Crystal & Space group & System & Method & Remark & Result \\
\hline
BN & F-43m & recoiling N atom, struck atom bonded to 4 B, 29.7 eV transferred, single event, 184 atoms per cell, 0 K, initial momentum ~3° off [110] and 33° off the direction to a bonded atom, N lying 2.5 Å downrange at a lateral offset of 0.1 Å & r2SCAN molecular dynamics & - & E_pot(t = 2.78 fs) − E_pot(perfect crystal) 6.34 eV; E_pot(t = 3.93 fs) − E_pot(perfect crystal) 10.89 eV; E_pot(t = 5.16 fs) − E_pot(perfect crystal) 12.93 eV; E_pot(t = 8.14 fs) − E_pot(perfect crystal) 15.07 eV; E_pot(t = 11.86 fs) − E_pot(perfect crystal) 21.30 eV; E_pot(t = 17.09 fs) − E_pot(perfect crystal) 23.59 eV \\
AlSb & F-43m & recoiling Sb atom, 4-fold coordinated by Al, 144 atoms in the cell, 0 K, knock-on direction ≈3° from [111] and 68° from an outward bond vector, Al atom 4.6 Å ahead and 2.3 Å off that line, one run with recoil energy 13.1 eV & PBEsol on r2SCAN geometries & not checked against measurements & excess potential energy ΔE_pot over the pristine lattice at the trajectory's highest-energy snapshot 9.47 eV \\
Si2N2O & - & recoiling Si atom, sinoite structure, c < b < a, PKA bonded to 3 N and 1 O, 200-atom cell, 0 K, recoil along [0.4 -1 0.14], 32° from the nearest bond direction, impact parameter 0.5 Å to the Si atom 3.0 Å ahead, single trajectory at E_PKA = 56.3 eV & r2SCAN molecular dynamics & - & E_pot(t = 413.24 fs) − E_pot(perfect crystal) 16.78 eV \\
Si3N4 & - & recoiling N atom, β-Si3N4-type, C3-axis site, 3 Si neighbours, 182-atom cell, 0 K, knock-on launched along four-index [-0.96 1 -0.04 0.97], 15° off the nearest bond, miss distance 0.5 Å to the Si atom 1.7 Å ahead, single run at 42.8 eV recoil energy & r2SCAN molecular dynamics & - & E_pot(t = 26.39 fs) − E_pot(perfect crystal) 24.81 eV; E_pot(t = 38.66 fs) − E_pot(perfect crystal) 29.97 eV; E_pot(t = 58.76 fs) − E_pot(perfect crystal) 33.39 eV; E_pot(t = 89.06 fs) − E_pot(perfect crystal) 29.12 eV; E_pot(t = 130.44 fs) − E_pot(perfect crystal) 23.50 eV; E_pot(t = 195.22 fs) − E_pot(perfect crystal) 23.33 eV \\